Calculated properties

At the PBEsol level, the (111) surface of Mg$_3$Cd (space group Pm-3m, no. 221) (film 5.1 angstroms in thickness) shows a DOS within ~0.2 eV of E$_F$ of 0.407 states/eV per atom.
According to PBEsol, the (100) surface of CoNiSi4 (space group Pmmn) (3.8 Å film) has a DOS within ~0.2 eV of E$_F$ of 0.437 states/eV per atom.
At the LDA level, the (001) surface of epsilon-FeSi-type NiSi (film 13.4 angstroms in thickness) shows a DOS within ~0.2 eV of E$_F$ of 0.357 states/eV per atom.
At the PBE level, the (100) surface of PdSe2 (space group Pa-3) (9.3 Å film) shows a DOS within ~0.2 eV of E$_F$ of 0.417 states/eV per atom.
At the LDA level, the (010) surface of FeB-type ZrGe (film 7.9 angstroms in thickness) shows a DOS within ~0.2 eV of E$_F$ of 0.545 states/eV per atom.
At the PW91 level, the (110) surface of FeCoB (space group Fmmm, no. 69) (film 7.1 angstroms in thickness) shows a DOS within ~0.2 eV of E$_F$ of 0.744 states/eV per atom, a near-E$_F$ spin polarization of -32.24 % and a highest spin magnetic moment among all atomic sites of 2.631 μ_B.
At the PBEsol level, the (001) surface of MnRuP2 (space group P21/m) (6.0 Å film) (remark: doubtful) shows a DOS within ~0.2 eV of E$_F$ of 1.138 states/eV per atom.
According to r2SCAN, ZrN (space group P6$_3$/mmc, no. 194) has a DOS within ~0.2 eV of E$_F$ of 0.252 states/eV per atom.
According to r2SCAN, the (11-20) surface of Y2Sc2Si3 (space group P-6m2) (9.4 Å film) has a DOS within ~0.2 eV of E$_F$ of 0.708 states/eV per atom.
At the PBE level, a (100) thin film of Fe$_2$Ni$_3$ (~7 Å thick ({211} of the parent cubic lattice), outermost Ni replaced by Pt) shows a DOS within ~0.2 eV of E$_F$ of 1.095 states/eV per atom, a near-E$_F$ spin polarization of -67.47 % and a highest spin magnetic moment among all atomic sites of 2.911 μ_B.
At the LDA level, CaSb$_2$ (space group Cmcm, no. 63) shows a DOS within ~0.2 eV of E$_F$ of 0.295 states/eV per atom.
According to PBE, GaAlAsBi (space group R3m, no. 160) has a DOS within ~0.2 eV of E$_F$ of 0.094 states/eV per atom.